DFT results

α-cristobalite SiO2(101) with 4.9 single silanols per nm², band of the Si-O stretch of OH bonded to Hf and Si (mixed with the torsion of OH bonded to Si; 2 modes per cell) at the reacting site before the step Hf-O-H* + Ti(OMe)4 → Hf-O-Ti(OMe)3* + MeOH (earlier: HfCl4 binds at O-H and loses Cl as HCl, then H2O replaces the grafted group's Cl with OH, releasing HCl (three times)), 1.6 nm² cell
functional: DFT (PBEsol)
remark: such values missed their lab check in r2SCAN+rVV10
harmonic wavenumber (intensity-weighted mean): 846 cm-1